First-principles data

We ran r²SCAN on LiAlTe₂ (lithium aluminum telluride) [I-42d, No. 122] and found that its phononic thermal conductivity κ_ph parallel to the crystallographic a axis at 300 K from the BTE at the r2SCAN level is 6.39 W/m-K, its r2SCAN lattice thermal conductivity κ_L in the b direction at 300 K from the phonon Boltzmann equation is 6.39 W/m-K, its c-axis lattice thermal conductivity at 300 K from the Boltzmann transport equation with r2SCAN is 8.56 W/m-K, its MFP below which phonons contribute 50% of κ_lat at 300 K (r²SCAN, BTE) is 114.1 nm, its average lattice thermal conductivity κ_L at 300 K without isotope scattering (Boltzmann transport equation, r2SCAN) is 7.42 W/m-K and its four-phonon contribution to the total scattering rate of heat-carrying phonons at 300 K (BTE, r2SCAN) is 14.6 %.
We ran r²SCAN on CoScTe (cobalt scandium telluride) [F-43m, No. 216] and found that its phononic thermal conductivity κ_ph parallel to the crystallographic a axis at 300 K from the BTE at the r2SCAN level is 15.01 W/m-K, its r2SCAN lattice thermal conductivity κ_L in the b direction at 300 K from the phonon Boltzmann equation is 15.01 W/m-K, its c-axis lattice thermal conductivity at 300 K from the Boltzmann transport equation with r2SCAN is 15.01 W/m-K, its MFP below which phonons contribute 50% of κ_lat at 300 K (r²SCAN, BTE) is 41.0 nm, its average lattice thermal conductivity κ_L at 300 K without isotope scattering (Boltzmann transport equation, r2SCAN) is 15.73 W/m-K and its four-phonon contribution to the total scattering rate of heat-carrying phonons at 300 K (BTE, r2SCAN) is 5.0 %.
We ran r²SCAN on Ca3TeO6 [R-3] and found that its phononic thermal conductivity κ_ph parallel to the crystallographic a axis at 300 K from the BTE at the r2SCAN level is 9.16 W/m-K, its r2SCAN lattice thermal conductivity κ_L in the b direction at 300 K from the phonon Boltzmann equation is 9.16 W/m-K, its c-axis lattice thermal conductivity at 300 K from the Boltzmann transport equation with r2SCAN is 8.47 W/m-K, its MFP below which phonons contribute 50% of κ_lat at 300 K (r²SCAN, BTE) is 61.3 nm, its average lattice thermal conductivity κ_L at 300 K without isotope scattering (Boltzmann transport equation, r2SCAN) is 9.01 W/m-K and its four-phonon contribution to the total scattering rate of heat-carrying phonons at 300 K (BTE, r2SCAN) is 2.8 %.
We ran r²SCAN on AgGaTe₂ (silver gallium telluride) [I-42d, No. 122] and found that its phononic thermal conductivity κ_ph parallel to the crystallographic a axis at 300 K from the BTE at the r2SCAN level is 1.74 W/m-K, its r2SCAN lattice thermal conductivity κ_L in the b direction at 300 K from the phonon Boltzmann equation is 1.74 W/m-K, its c-axis lattice thermal conductivity at 300 K from the Boltzmann transport equation with r2SCAN is 1.75 W/m-K, its MFP below which phonons contribute 50% of κ_lat at 300 K (r²SCAN, BTE) is 72.9 nm, its average lattice thermal conductivity κ_L at 300 K without isotope scattering (Boltzmann transport equation, r2SCAN) is 1.75 W/m-K and its four-phonon contribution to the total scattering rate of heat-carrying phonons at 300 K (BTE, r2SCAN) is 23.1 %. Experiment gives AgGaTe2 (I-42d) a thermal conductivity of 1 W/(m K) (chalcopyrite, 300 K).